According to BEEF-vdW, a neutral Au vacancy in CaAuBi2 (P4/nmm) (32-atom cell) has a DOS within ~0.4 eV of EF of 0.548 states/eV per atom.
According to DFT-r2SCAN, the neutral O self-interstitial (O(i)) in monoclinic HfSn3O8 (Cm, #8) (36-atom cell) has a computed maximum gap around the Fermi energy of 2.962 eV and a computed energy gap between occupied and unoccupied states of 2.962 eV.
According to BEEF-vdW, a neutral Zr-on-Ti antisite defect (ZrTi) (site 2 of 2) in rhombohedral Ti2Zr2MoC5 (R3m, #160) (40-atom cell, from the pure elements) (remark: doubtful: it includes the strain energy of another functional's geometry) has an energy of formation of 0.07 eV.
At the DFT-PBEsol level, In substituting for Au in La2AuGe (P4/mmm) (1 in 8) shows a ΔE_sub of 0.70 eV.